{"compound": "reaction H2* → 2 H* on Ru(0001) precovered with 1.3 dmbd per nm²", "system": "1.59 nm² cell, dmbd: 2,3-dimethylbutadiene", "method": "RPBE//rev-vdW-DF2", "remark": "the top lies below the separated reactants or products", "activation barrier from the adsorbed reactant [eV]": -0.02, "reverse activation barrier from the separately adsorbed products [eV]": 0.75, "energy of the transition state relative to the gas-phase reactant [eV]": -0.22}
{"compound": "C–O bond scission of adsorbed CO to C* and O* on Mo(111)", "method": "RPBE//rev-vdW-DF2", "activation barrier from the adsorbed reactant [eV]": 0.81, "energy of the transition state relative to the gas-phase reactant [eV]": -0.61}